DFT results

| compound | case | functional | remark | result |
|---|---|---|---|---|
| noncrystalline SiO2 with a surface Si-CH3 concentration of 4.1 per nm² | reaction Mo(CO)6 → MoC6O6(CH3)* (in which the surface's Si-C bond parts, with what it took from the surface in brackets), 1.45 nm² periodic slab, gas held at 10 Pa | transition-state theory on ωB97M-V//r2SCAN+rVV10 | r2SCAN+rVV10 missed its lab check on sticking probabilities; may include the release of crowding strain; one patch of a glass that a learned potential made; the slab may have a lower form; with estimated vibrations | log10 of the site-normalised net rate (s⁻¹) at 150 °C, parallel reactions not considered -39.3; log10 of the site-normalised net rate (s⁻¹) at 250 °C, parallel reactions not considered -31.6; log10 of the site-normalised net rate (s⁻¹) at 350 °C, parallel reactions not considered -26.4; log10 of the site-normalised net rate (s⁻¹) at 450 °C, parallel reactions not considered -22.6 |
| an isolated pair of neutral F and Ir atoms | lowest electronic state found, relative to the separate atoms | scalar-relativistic PBE0 | not checked against measurements; lacks spin-orbit coupling, which matters here | interaction energy ΔE_int at 1.4 Å 2.125 eV; interaction energy ΔE_int at 1.5 Å -1.102 eV; interaction energy ΔE_int at 1.6 Å -2.748 eV |